a shorted capacitor of polar (Pca21) Hf0.5Zr0.5O2 (111) between Pt(111) electrodes, 6 cation planes thick, ordered alloy, fcc Pt strained to fit the film, abrupt single-domain model, polarization counted from cubic fluorite, with 1 O removed for each outermost cation at its top interface, polarized away from the top interface / PBEsol with a finer k-mesh on r2SCAN+rVV10 geometries (remark: not checked against measurements; an electrode reconstructed in the reference capacitor; includes any change in the interface's reconstruction) / energy change from the stoichiometric interface (relative to O2 at 0 K, uncorrected): 2.79 eV per O removed